Calculated properties

According to HSE06 on r²SCAN geometries, a Ga atom (bonded to 4 O at 1.86 to 1.97 Å) in a-InGaZnO4 cooled at a rate of 3 × 10¹² K/s (defect-free, melt-quenched sample 5) (remark: such values missed their lab check; a learned potential made the glass; the sign means little, as η is near 1) has a quadrupole coupling C_Q of ⁷¹Ga of -28.4 MHz.
According to r2SCAN meta-GGA, a Ga atom (bonded to 4 O; 2.91 Å from the defect) at interstitial H (charge -1; as a hydroxyl; nearest metals Ga at 2.4 Å, Zn at 2.6 Å, Zn at 2.6 Å, In at 2.8 Å and Ga at 2.9 Å) in amorphous InGaZnO_x (In/Ga/Zn molar ratio 2/2/1) (remark: such values missed their lab check; a learned potential made the glass; it may ionize in a larger cell; metals trap two of the electrons, and in HSE06 such forms are almost never as stable as charge +1) has a quadrupole coupling C_Q of ⁷¹Ga of 3.3 MHz and a field-gradient asymmetry η of 0.79.
According to DD-PBE0, nitrogen incorporated in place of oxygen in an amorphous In-Zn-O network (In-to-Zn ratio of 1 to 5) (at an O position whose bonds to Zn were 1.96, 1.99, 2.01 and 2.09 Å long before the defect was created) (remark: a learned potential made the glass; not checked against measurements, and a related check on crystals missed; a single hole may be bound too weakly; one site in one model) has a transition level below conduction band (+1/0) of 0.67 eV, a transition level below conduction band (0/-1) of 1.02 eV, a transition level above valence band (+1/0) of 2.16 eV and a transition level above valence band (0/-1) of 1.81 eV.
According to rev-vdW-DF2, Al(CH3)F* → AlF* + CH3* on Al/Ir-terminated IrAl(110) (remark: this method missed its lab check) has an activation barrier from the adsorbed reactant of 0.81 eV.
According to DD-RSH-CAM + a hydrogenic model with r²SCAN's band mass, oxygen-site bromine in rutile germania (remark: the host's gap may be too wide; this method missed its lab check) has a transition level above valence band (+1/0) of 5.21 eV and a transition level below conduction band (+1/0) of 0.02 eV.
At the RPBE level, a single W atom adsorbed on Ru(0001) with a monolayer of H in the fcc hollow sites (incl. any reaction with the surface) (remark: the same calculation in r2SCAN+rVV10 missed its lab check; it reacts with the surface, and a lower structure may well be missing) shows a binding energy against the free atom (positive if bound) of 4.79 eV.
At the ωB97M-V//ωB97X-D3(BJ) level, the product complex of the gas-phase ligand exchange Ru(C2H5)Cp(CO)2 + AlCl3 → RuCpCl(CO)2 + Al(C2H5)Cl2 (singlet state) (remark: not checked against measurements) shows an enthalpy at 298 K relative to the separated reactants of -80.6 kJ/mol.
At the r²SCAN on r²SCAN+rVV10 geometries level, a surface O atom (bonded to 3 Al; 2.1 Å below the surface's top heavy atom; one of 7 alike) of a-Al2O3 (7.2 F/nm²) (remark: one small patch, and a learned potential made the glass; the surface is metastable, as it has a lower form) shows a Bader charge of O (ground state) of -1.65 e, a Bader charge of O (with the core hole, counting its charge) of -0.92 e and a range of the initial-state O 1s shifts over the like atoms (highest less lowest) of 1.24 eV.
At the transition-state theory on HSE06-D3(BJ)//r²SCAN+rVV10 level, the reaction Ru(EtCp)* + H2 → RuH(EtCp)* + H* (with that H on an atom that held the fragment) on amorphous Si3N4 with 4.3 NH2 and 4.3 NH per nm², carrying the product of N-H* + Ru(EtCp)(dmpd) → N-Ru(EtCp)* + Hdmpd (1.16 nm² periodic slab, gas held at 10 Pa) (remark: not checked against measurements; a higher saddle may lie on the way; an unconfirmed saddle; from a constrained structure, not a true saddle; includes a rearrangement of the surface; its edge-sharing tetrahedra may be unusually reactive; one patch of a glass that a learned potential made; the precursor's own reaction is doubtful; the reference surface relaxed to a lower form; the slab has a lower form) shows a Arrhenius activation energy of the reaction from the adsorbed state (250 °C) of 0.77 eV, a log10 of the rate constant of the reaction from the adsorbed state in s⁻¹ (250 °C) of 5.5 and a log10 of the forward rate per site in s⁻¹, ignoring the reverse reaction (250 °C) of -2.8.
At the GGA-PBEsol level, polar o-ZrO2 with 6.25% of the cations replaced by Cd and 3.12% of the O sites left vacant as compensation (σ = 0, Zr30Cd2O62 SQS (one configuration), homogeneous P reversal through Pbcm, O anions traversing the metal planes) (remark: not checked against measurements) shows a switching barrier of 129.6 meV per formula unit, an energy of the reversed state relative to the start, with the dopants left in place of 0.2 meV per formula unit and a spontaneous polarization (half the charge switched along c) of 62.3 μC/cm².
According to r2SCAN meta-GGA, interstitial In in amorphous SiOCN containing 11% H (charge state 0, averaged over the lowest-energy site in each cell) (remark: this method missed its lab check; the glass is a bond-switching model) has a distance from In to its nearest atom of 2.56 Å.
At the r²SCAN + SOC + Boltzmann transport with a constant mean free path level, ScSn2 in #141 (geometry optimized at the r²SCAN level) (remark: the same calculation in r2SCAN missed its lab check; so anisotropic that a polycrystal's value can lie far from the mean) shows an apparent carrier density from the size of the mean Hall coefficient at 295 K of 5.51 ×10²² cm⁻³ and a Hall mobility at 295 K per nm of mean free path of 0.660 cm²/(V s).
According to HSE06 hybrid DFT, the Hf vacancy in monoclinic hafnia in #14 (net charge -4 e) (remark: a lower structure may have been missed; this charge state may not be the stable one) has a distance from the vacant site to O (the nearest O) of 2.13 Å, a distance from the vacant site to O (the 2nd nearest O) of 2.17 Å, a distance from the vacant site to O (the 3rd to 4th nearest O) of 2.33 Å, a distance from the vacant site to O (the 5th to 6th nearest O) of 2.42 Å and a distance from the vacant site to O (the 7th nearest O) of 2.47 Å.
According to r2SCAN meta-GGA, a vacancy of La in hexagonal La2O3 in P-3m1 (charge -3) has a Bader charge of O (mean over 3 atoms 2.5 Å from the defect's centre) of -1.33 e, a Bader charge of O (mean over 2 atoms 3.0 Å from the defect's centre) of -1.42 e, a Bader charge of O (one atom 3.1 Å from the defect's centre) of -1.42 e, a Bader charge of O (one atom 3.3 Å from the defect's centre) of -1.37 e, a Bader charge of O (one atom 3.6 Å from the defect's centre) of -1.37 e and a Bader charge of La (mean over 3 atoms 3.7 Å from the defect's centre) of 2.09 e.
According to B2GP-PLYP-D3(BJ)//ωB97X-D3(BJ), the gas-phase ion-pair formation e⁻ + MoCp(OH)2 → MoCp(OH)⁺ + OH⁻ + e⁻ (remark: not checked against measurements; a ground state's spin is unsure) has a thermochemical threshold energy at 0 K of 8.05 eV.
According to CCSD(T)//ωB97X-D3(BJ), the gas-phase ion-pair formation e⁻ + Au(CNMe) → Au⁺ + CNMe⁻ (as loosely held pieces) + e⁻ (CNMe: methyl isocyanide) (remark: not checked against measurements) has a thermochemical threshold energy at 0 K of 10.29 eV.
According to r²SCAN+rVV10//rev-vdW-DF2, the reaction CpH* → (Cp)* + H* on N-terminated ε-TaN(10-11) (remark: the same calculation in rev-vdW-DF2 missed its lab check) has an activation barrier from the adsorbed reactant of 1.38 eV and an energy of the transition state relative to the gas-phase reactant of -1.68 eV.
At the rev-vdW-DF2 level, the reaction Ir(EtCp)(cod)* → Ir(cyclo[CCH2CH2CHCHCH2CH2CH])(EtCp)* + H* on Ir(111) precovered with 5.0 O per nm² (1.61 nm² cell, cod: 1,5-cyclooctadiene) (remark: this method missed its lab check on clean surfaces' barriers; the barrier may be too high, as the path starts above the reactants' lowest state) shows an activation barrier from the adsorbed reactant of 0.97 eV and an energy of the transition state less that on the clean surface, both relative to the gas of 0.28 eV.
According to RPBE-D3//r²SCAN+rVV10, acetone adsorbed on Si0.5Ge0.5(100)-(2×1), with one H on each dimer atom (coverage 0.82 per nm², reacted: C3H7O (with H from the surface, on Si)) (remark: not checked against measurements; one random arrangement of the alloy; other products may be lower) has a reactive adsorption energy from the gas (negative if exothermic) of -1.45 eV.
At the RPBE//r²SCAN+rVV10 level, the reaction SiH2CH3* → SiH(CH3)* + H* (decomposition of an adsorbed fragment; the group's H moves to a surface Si atom that is bonded to its site, and its Si atom bonds to a surface Si atom that is bonded to its site) at neighbouring atoms of two dimers in one row (Si-SiH2CH3 and Si-H) on clean Si(001)-(2×1) apart from the reaction site (2.36 nm² simulation cell) (remark: not checked against measurements; a bare dimer is flat rather than buckled in some state; a structure isn't fully relaxed; its electronic state is in doubt) shows a reaction energy (to the product, at the best site found) of -0.51 eV.
According to r²SCAN+rVV10, the reaction O-AlMe2* + N2O → O-AlMe(OMe)* + N2 (oxidant's insertion; following O-H* + AlMe3 → O-AlMe2* + CH4; the grafted Al is bonded to one O and one OH of the surface) on α-cristobalite SiO2(101) surface with a single-silanol density of 4.9 nm⁻² (1.63 nm² simulation cell) has a Al-O distance at the transition state (a bond that the reaction forms) of 1.91 Å, a C-O distance at the transition state (a bond that the reaction forms) of 2.24 Å, a Al-C distance at the transition state (a bond that the reaction breaks) of 2.11 Å, a O-N distance at the transition state (a bond that the reaction breaks) of 1.50 Å and a lower bound on the transition state's imaginary frequency of 754 cm-1.
At the PBEsol on r²SCAN geometries level, Cu dissolved in hafnium diboride in #191 (chemical potentials bounded by the elemental phases or spontaneous vacancy formation, competing compounds not considered) (remark: not checked against measurements; may not be converged with the cell's size; this route is in doubt) shows an equilibrium activation energy of diffusion as an interstitial, from its most stable site (Hf-rich) of 8.95 eV and an equilibrium activation energy of diffusion as an interstitial, from its most stable site (B-rich) of 8.12 eV.
At the optB88-vdW//rev-vdW-DF2 level, the elementary step Mo(OH)Cl4* + * → MoOCl4* + H* on Mo3Si(110) with Si termination (remark: the same calculation in rev-vdW-DF2 missed its lab check) shows an activation barrier from the adsorbed reactant of 1.03 eV.
According to r2SCAN meta-GGA, a self-supporting film (orientation (100), thickness 0.95 nm) of molybdenum in #229 (6 monolayers) has a relaxed interlayer spacing (layers 1 and 2 from the top) of 1.361 Å, a relaxed interlayer spacing (layers 2 and 3 from the top) of 1.667 Å and a relaxed interlayer spacing (layers 3 and 4 from the top) of 1.495 Å.
According to B2GP-PLYP-D3(BJ)//ωB97X-D3(BJ), gaseous Rh(CO)(NO) (name: carbonyl(nitrosyl)rhodium) (remark: not checked against measurements; spin-contaminated) has a vertical electron affinity of 0.19 eV.
According to ωB97M-V without VV10//ωB97X-D3(BJ), gaseous Zr(OMe)3 (name: trimethoxozirconium) (remark: not checked against measurements) has a mean static electronic polarizability of 16.3 Å³.
At the rev-vdW-DF2//r²SCAN+rVV10 level, a neutral Ga atom on Ge's site in H-covered Ge(001)-2×1 (1.28 nm² cell) (remark: r2SCAN+rVV10 missed its lab check) shows a segregation energy from the ninth atomic layer to the top atomic layer (negative if favourable) of 0.17 eV, a segregation energy from the ninth atomic layer to the second atomic layer (negative if favourable) of 0.13 eV, a segregation energy from the ninth atomic layer to the third atomic layer (between the dimer rows) (negative if favourable) of -0.10 eV, a segregation energy from the ninth atomic layer to the third atomic layer (under a dimer row) (negative if favourable) of 0.27 eV, a segregation energy from the ninth atomic layer to the fourth atomic layer (between the dimer rows) (negative if favourable) of -0.02 eV and a segregation energy from the ninth atomic layer to the fourth atomic layer (under a dimer row) (negative if favourable) of 0.17 eV.
At the r²SCAN with half a core hole level, an O atom (of a hydroxyl; neighbours In at 2.15 Å (which has 6 O), In at 2.19 Å (6 O), In at 2.37 Å (5 O); H at 0.971 Å; 0.97 Å from the defect) at interstitial H (charge +1; as a hydroxyl; nearest metals In at 2.6 Å, In at 2.6 Å, In at 2.7 Å, In at 2.8 Å and Zn at 3.5 Å) in amorphous In-Ga-Zn oxide (In:Ga:Zn = 5:1:6) (1 eV broadening, energy scale calibrated to ZnO's measured peak) (remark: not checked against measurements; a learned potential made the glass; includes a lasting rearrangement of the glass) shows a peak cross-section of the O K-edge absorption (1st of 2 peaks) of 1.07 Mb and a peak cross-section of the O K-edge absorption (2nd of 2 peaks) of 0.74 Mb.
According to r²SCAN+rVV10, one Mo atom on free-standing pristine monolayer h-BN, at 6% biaxial tension (remark: not checked against measurements; assumes that the spin changes freely) has a barrier to pass through the sheet from where it lands of 3.45 eV.
According to r2SCAN meta-GGA, an O atom (bonded to 4 Zn; 2.77 Å from the defect) at an O vacancy holding one H (charge +1; as H on metal; the missing O was bonded to 1 Ga and 2 Zn; nearest metals Ga at 1.9 Å, Zn at 2.0 Å, Zn at 2.6 Å, Zn at 2.8 Å and Zn at 2.9 Å) in a-Ga-Zn-O (cation ratio Ga:Zn = 1:5) (remark: such values missed their lab check; a learned potential made the glass; includes a lasting rearrangement of the glass) has a quadrupole coupling C_Q of ¹⁷O of -2.05 MHz and a field-gradient asymmetry η of 0.88.
At the r²SCAN-D4//PBE0-D3(BJ) level, the gas-phase reaction ReCp(CO)2(N2) → ReCp(CO)(N2) + CO (remark: not checked against measurements; a ground state's spin is unsure) shows a bond dissociation enthalpy at 298 K of 302.8 kJ/mol.
According to TASK on r²SCAN geometries, Si (Fd-3m) doped with 0.463 at.% substitutional In (2.3×10²⁰ cm⁻³) (periodically doped with neutral impurities, r2SCAN cell parameters from before doping, excluding SOC) (remark: not checked against measurements) has a dopant scattering potential for holes (rms matrix element times cell volume, between states 0.39 Å⁻¹ apart and 0.12 eV from the band edge) of 200 eV Å³.